First-principles data

Q: What does r2SCAN give for BaTeO4 (barium tellurate) (P2_1/c)?
A: The elastic constant (C11) is 91.4 GPa, the elastic constant (C12) is 37.6 GPa, the elastic constant (C13) is 48.4 GPa, the elastic constant (C22) is 124 GPa, the elastic constant (C23) is 37.4 GPa and the elastic constant (C33) is 115 GPa.

Q: What does r2SCAN give for CaWO4 (I41/a)?
A: The elastic constant (C16) is -18.5 GPa.

Task: estimate the r2SCAN result for LaSiBO5 (P31).
Answer: elastic constant (C15) -2.6 GPa

Q: What does r2SCAN give for Sc7Al3 (Immm)?
A: The elastic constant (C11) is 131 GPa, the elastic constant (C12) is 36.5 GPa, the elastic constant (C13) is 50.4 GPa, the elastic constant (C22) is 136 GPa, the elastic constant (C23) is 21.0 GPa and the elastic constant (C33) is 151 GPa.

Task: estimate the r2SCAN result for SrCa3Ge2 (Pmc2_1).
Answer: elastic constant (C11) 71.9 GPa, elastic constant (C12) 30.2 GPa, elastic constant (C13) 19.2 GPa, elastic constant (C22) 65.8 GPa, elastic constant (C23) 20.6 GPa and elastic constant (C33) 60.5 GPa

Task: estimate the r2SCAN result for double perovskite NaCa2IO6.
Answer: elastic constant (C44) 62.2 GPa, elastic constant (C55) 49.3 GPa, elastic constant (C66) 49.0 GPa, elastic constant (C15) -3.2 GPa, elastic constant (C25) -10.9 GPa and elastic constant (C35) 11.1 GPa

Q: What does r2SCAN give for Pd3AuAl4 (R3)?
A: The elastic constant (C15) is 1.1 GPa.

Q: What does r2SCAN give for ScMn2B4 (Immm)?
A: The elastic constant (C44) is 208 GPa, the elastic constant (C55) is 196 GPa and the elastic constant (C66) is 203 GPa.

Task: estimate the r2SCAN result for SrLaGa4 (P6/mmm).
Answer: elastic constant (C11) 147 GPa, elastic constant (C12) 29.2 GPa, elastic constant (C13) 21.2 GPa, elastic constant (C33) 97.2 GPa and elastic constant (C44) 36.0 GPa

Q: What does r2SCAN give for MoSi2-type OsAl2?
A: The elastic constant (C11) is 359 GPa, the elastic constant (C12) is 132 GPa, the elastic constant (C13) is 126 GPa, the elastic constant (C33) is 365 GPa, the elastic constant (C44) is 204 GPa and the elastic constant (C66) is 170 GPa.

Task: estimate the r2SCAN result for Y2Co2SiC (Immm).
Answer: elastic constant (C11) 250 GPa, elastic constant (C12) 113 GPa, elastic constant (C13) 69.0 GPa, elastic constant (C22) 287 GPa, elastic constant (C23) 27.5 GPa and elastic constant (C33) 200 GPa

Q: What does r2SCAN+rVV10 give for C15H14O2 (P-1)?
A: The elastic constant (C11) is 22.1 GPa, the elastic constant (C12) is 5.9 GPa, the elastic constant (C13) is 7.2 GPa, the elastic constant (C22) is 19.1 GPa, the elastic constant (C23) is 5.4 GPa and the elastic constant (C33) is 29.3 GPa.

Task: estimate the r2SCAN+rVV10 result for RbScGeSe3 (P2_1/m).
Answer: elastic constant (C46) 5.5 GPa

Q: What does r2SCAN give for Pt5AlP (P4/mmm)?
A: The elastic constant (C11) is 326 GPa, the elastic constant (C12) is 232 GPa, the elastic constant (C13) is 169 GPa, the elastic constant (C33) is 377 GPa, the elastic constant (C44) is 71.1 GPa and the elastic constant (C66) is 143 GPa.

Task: estimate the r2SCAN result for Bi2Cu2O2TeSe (P4mm).
Answer: elastic constant (C11) 147 GPa, elastic constant (C12) 55.5 GPa, elastic constant (C13) 55.9 GPa, elastic constant (C33) 101 GPa, elastic constant (C44) 19.1 GPa and elastic constant (C66) 39.3 GPa

Task: estimate the r2SCAN result for La3Fe2Sn4 (C2/m).
Answer: elastic constant (C46) 2.5 GPa

Task: estimate the r2SCAN result for MnPd7Ge2 (I4/mmm).
Answer: elastic constant (C11) 212 GPa, elastic constant (C12) 133 GPa, elastic constant (C13) 127 GPa, elastic constant (C33) 210 GPa, elastic constant (C44) 52.1 GPa and elastic constant (C66) 76.0 GPa

Q: What does r2SCAN+rVV10 give for CsMgInAs2 (C2/m) (remark: elastically unstable)?
A: The elastic constant (C44) is -6.8 GPa, the elastic constant (C55) is 8.3 GPa, the elastic constant (C66) is 17.8 GPa, the elastic constant (C15) is 0.0 GPa, the elastic constant (C25) is 0.9 GPa and the elastic constant (C35) is -1.7 GPa.

Q: What does r2SCAN+U give for Mg2MnTaO6 (P1)?
A: The elastic constant (C11) is 325 GPa, the elastic constant (C12) is 131 GPa, the elastic constant (C13) is 115 GPa, the elastic constant (C22) is 277 GPa, the elastic constant (C23) is 101 GPa and the elastic constant (C33) is 289 GPa.

Task: estimate the r2SCAN result for HfIrGa (P-62m).
Answer: elastic constant (C11) 329 GPa, elastic constant (C12) 153 GPa, elastic constant (C13) 146 GPa, elastic constant (C33) 201 GPa and elastic constant (C44) 101 GPa

Q: What does r2SCAN give for Gd2YN3 (P-3m1)?
A: The elastic constant (C11) is 320 GPa, the elastic constant (C12) is 83.3 GPa, the elastic constant (C13) is 83.8 GPa, the elastic constant (C33) is 322 GPa, the elastic constant (C44) is 119 GPa and the elastic constant (C14) is -0.3 GPa.

Task: estimate the r2SCAN+U result for Cu3Cr4(PO4)6 (P-1).
Answer: elastic constant (C24) 12.1 GPa, elastic constant (C25) -0.6 GPa, elastic constant (C26) -13.7 GPa, elastic constant (C34) -7.7 GPa, elastic constant (C35) -14.2 GPa and elastic constant (C36) 9.8 GPa

Q: What does r2SCAN give for MgCu2Au8 (C2/m)?
A: The elastic constant (C44) is 32.6 GPa, the elastic constant (C55) is 16.1 GPa, the elastic constant (C66) is 45.0 GPa, the elastic constant (C15) is -7.6 GPa, the elastic constant (C25) is 6.2 GPa and the elastic constant (C35) is 4.0 GPa.

Q: What does r2SCAN give for BiMgIO6 (P312)?
A: The elastic constant (C11) is 224 GPa, the elastic constant (C12) is 104 GPa, the elastic constant (C13) is 87.8 GPa, the elastic constant (C33) is 175 GPa, the elastic constant (C44) is 70.7 GPa and the elastic constant (C15) is -24.9 GPa.

Q: What does r2SCAN give for Zn3GaCr8S16 (R3m)?
A: The elastic constant (C11) is 155 GPa, the elastic constant (C12) is 59.6 GPa, the elastic constant (C13) is 53.0 GPa, the elastic constant (C33) is 160 GPa, the elastic constant (C44) is 41.2 GPa and the elastic constant (C14) is -8.8 GPa.

Task: estimate the r2SCAN+rVV10 result for C14H9CuNO5 (P2_1).
Answer: elastic constant (C44) 11.6 GPa, elastic constant (C55) 8.4 GPa, elastic constant (C66) 14.5 GPa, elastic constant (C15) -3.7 GPa, elastic constant (C25) 1.0 GPa and elastic constant (C35) 5.4 GPa

Q: What does r2SCAN give for Ba2EuNbO6 (C2/c)?
A: The elastic constant (C11) is 218 GPa, the elastic constant (C12) is 92.9 GPa, the elastic constant (C13) is 101 GPa, the elastic constant (C22) is 218 GPa, the elastic constant (C23) is 93.1 GPa and the elastic constant (C33) is 222 GPa.

Q: What does r2SCAN give for Sc2Pd2Ga3Al (Cm)?
A: The elastic constant (C11) is 200 GPa, the elastic constant (C12) is 73.8 GPa, the elastic constant (C13) is 75.4 GPa, the elastic constant (C22) is 198 GPa, the elastic constant (C23) is 104 GPa and the elastic constant (C33) is 155 GPa.

Task: estimate the r2SCAN+rVV10 result for Ca2Ge2Bi (Cmmm) (remark: elastically unstable).
Answer: elastic constant (C44) 6.2 GPa, elastic constant (C55) 32.4 GPa and elastic constant (C66) -5.0 GPa

Task: estimate the r2SCAN+U result for Y2Ni2O7 (Fd-3m).
Answer: elastic constant (C11) 343 GPa, elastic constant (C12) 138 GPa and elastic constant (C44) 128 GPa

Q: What does r2SCAN give for SrNiIrAs2 (I-4m2)?
A: The elastic constant (C11) is 151 GPa, the elastic constant (C12) is 51.5 GPa, the elastic constant (C13) is 67.7 GPa, the elastic constant (C33) is 93.7 GPa, the elastic constant (C44) is 27.1 GPa and the elastic constant (C66) is 40.4 GPa.

Task: estimate the r2SCAN result for Co4AuSe8 (F-43m).
Answer: elastic constant (C11) 92.2 GPa, elastic constant (C12) 63.8 GPa and elastic constant (C44) 20.4 GPa